{"formula": "MoFeRhNi", "sg": "I-4m2", "case": "(100) surface plane, 7.3 Å slab", "xc": "DFT-r2SCAN", "remark": "doubtful: it includes the strain energy of another functional's geometry", "surface energy [J/m^2]": 2.76}
{"formula": "Mg2LaPt2", "sg": "I4/mmm", "case": "(100) surface plane, 4.1 Å slab", "xc": "N12", "remark": "doubtful: it includes the strain energy of another functional's geometry", "surface energy [J/m^2]": 1.18}